First-principles data

Crystal  Symmetry  Case  Method  Remark  Directionally averaged hole effective mass (harmonic mean) [m₀]
cubic monosilane  I-43m  -2.4% biaxial strain parallel to (111), zero out-of-plane strain  r2SCAN+rVV10  doubtful  1.189
trigonal Pb2AlLiO6  P-31m  -  DFT (r2SCAN)  doubtful  1.156
rhombohedral Zn3Be2S3Te2  R3m  -  DFT (r2SCAN)  -  0.320
monoclinic TlNaBr2Cl2  Cm  -  HSE06+D3  doubtful  1.577